Calculated properties

An In atom (with a share of the trapped electrons; neighbours O at 2.16, 2.19, 2.26, 2.29 and 2.35 Å; nearest metal In at 2.75 Å; 2.08 Å from the defect) at an O vacancy (charge 0; the missing O was bonded to 4 In; nearest metals In at 1.8 Å, In at 2.1 Å, In at 2.3 Å, In at 2.7 Å and Ga at 3.7 Å) in amorphous In-Ga-O with In:Ga = 2:1 was studied in LAK ΔSCF on r²SCAN geometries (remark: not checked against measurements; a learned potential made the glass), where its core-level In 3d binding-energy shift (relative to its element's mean in the defect-free film) equals -0.41 eV.